MgGeO₂ (Amm2)
functional: PBEsol
cell length a: 3.005 angstrom
b-axis length: 3.088 angstrom
length of lattice vector c: 9.966 angstrom
volumetric mass density: 4.630 g/cm3
average distance from each atom to its closest neighbor: 1.984 angstrom
minimum first-shell coordination distance d_min of Ge: 1.967 angstrom

Mn₆PtNiN₂ (P4/mmm), (001) plane strained biaxially by -1.2%
functional: LDA
remark: doubtful
total energy per atom referenced to zero strain: 6.960 meV per atom

ZrHfS₂Se₂, sheet, with the lattice vectors of ZrPtS₂Se₂
functional: PBEsol
ionization energy: 5.69 eV

La2ScGaO6 (Fm-3m)
functional: MACE-MPA-0 (machine-learned potential)
remark: without LO-TO splitting
highest phonon wavenumber at q = 0 (without LO–TO splitting): 777 cm^-1